When a Zn atom (with a share of the trapped electrons; neighbours O at 1.98, 2.20 and 2.23 Å; nearest metal Ga at 2.42 Å; 1.77 Å from the defect) at an O vacancy (charge 0; the missing O was bonded to 1 Ga and 2 Zn; nearest metals Ga at 1.4 Å, Zn at 1.8 Å, Ga at 2.9 Å, Zn at 3.1 Å and Ga at 3.8 Å) in low-density amorphous InGaZnO4 (5.53 g/cm³) is calculated with HSE06 ΔSCF on r²SCAN geometries (remark: not checked against measurements; a learned potential made the glass), the core-level Zn 2p binding-energy shift (relative to its element's mean in the defect-free film) is 0.04 eV.